Task: estimate the r2SCAN ΔSCF on r2SCAN+rVV10 geometries result for an N atom (in C8H20N2Si; bonded to 2 C and Si, and to Ru of the surface) of reacted SiH2(NEt2)2 (split into C8H20N2Si (on O and Ru) and 2 × H (on Ru)) on (2×2)-O_hcp/Ru(0001) at θ_O = 0.25 (adsorbed at an areal density of 0.57/nm²) (remark: not checked against measurements; other products may be lower).
Answer: core-level N 1s binding-energy shift (relative to N bonded to 2 C and Si in gaseous SiH2(NEt2)2, after adding the adsorbate-free surface's work function) 0.16 eV, initial-state part of the N 1s shift (relative to N bonded to 2 C and Si in gaseous SiH2(NEt2)2, after adding the adsorbate-free surface's work function) 2.74 eV and final-state (screening) part of the N 1s shift (relative to N bonded to 2 C and Si in gaseous SiH2(NEt2)2, after adding the adsorbate-free surface's work function) -2.58 eV